First-principles data

At the r2SCAN+U level, monoclinic La2ScTiO6 (space group P2_1/c) shows a phonon cut-off frequency ν_max of 672 1/cm, an average phonon frequency of 309 1/cm, a Debye temperature from the mean phonon frequency of 592 K, a largest phonon band gap of 86 1/cm, a ZPE of 57.4 meV atom⁻¹ and a constant-volume specific heat (Cv, 298 K) of 0.435 J/(g K).
According to HSE06+SOC, holes in orthorhombic Zn2SnGeN4 (space group Pmn2_1) has a Seebeck coefficient (1e+18 cm⁻³ doping, 600 K) of 632 μV/K, a Seebeck coefficient (1e+19 cm⁻³ doping, 600 K) of 435 μV/K, a Seebeck coefficient (1e+20 cm⁻³ doping, 600 K) of 248 μV/K and a Seebeck coefficient (1e+21 cm⁻³ doping, 600 K) of 124 μV/K.
According to r2SCAN+SOC, holes in orthorhombic Sr2BiVO6 (space group Cmc2_1) has a Seebeck coefficient (1e+18 cm⁻³ doping, 300 K) of 710 μV/K, a Seebeck coefficient (1e+19 cm⁻³ doping, 300 K) of 511 μV/K, a Seebeck coefficient (1e+20 cm⁻³ doping, 300 K) of 312 μV/K and a Seebeck coefficient (1e+21 cm⁻³ doping, 300 K) of 110 μV/K.
According to r2SCAN+U, rhombohedral NiSnF6 (space group R-3) (at a temperature of 300 K) has an a-axis phonon thermal conductivity κ_ph of 6.2 W/(m·K), a lattice thermal conductivity along [010] of 6.2 W/(m·K) and a κ_L,c of 9.3 W/(m·K).
At the r2SCAN+U and PBEsol+U level, hexagonal Ce3BeCrS7 (space group P6_3) shows a band center of the strongest IR absorption of 163 1/cm, an integrated IR intensity (strongest peak) of 1221 km/mol, an IR intensity summed over all modes of 6344 km/mol and a wavenumber of the highest-lying longitudinal polar phonon of 534 1/cm.
According to DFT (r2SCAN), monoclinic Sr2AgIn3 (space group Cm) has a SC gap of 0.037 meV, a London length λ_L of 68 nm, a coherence length of 2000 nm, an electronic specific heat coefficient γ including electron-phonon enhancement of 11 mJ/(K² mol of formula units), a total DOS at the Fermi level (both spins) of 0.52 per eV per atom and an unscreened plasma frequency of 3.4 eV.
At the r2SCAN+rVV10 level, orthorhombic YAgBi2S5 (space group Cmc2_1) (remark: without LO-TO splitting) shows a highest optical phonon frequency at Γ of 330 1/cm.
At the DFT (r2SCAN) level, triclinic AgAlSi3O8 (space group P-1) shows a root mean square displacement (RMSD) of Ag along the crystallographic a axis at 298 K of 0.193 Å, a root-mean-square displacement of silver atoms along b at 298 K of 0.169 Å, a u_rms of Ag along c at 298 K of 0.203 Å, a root mean square displacement (RMSD) of Al along the crystallographic a axis at 298 K of 0.078 Å, a root-mean-square displacement of aluminum atoms along b at 298 K of 0.091 Å and a u_rms of Al along c at 298 K of 0.079 Å.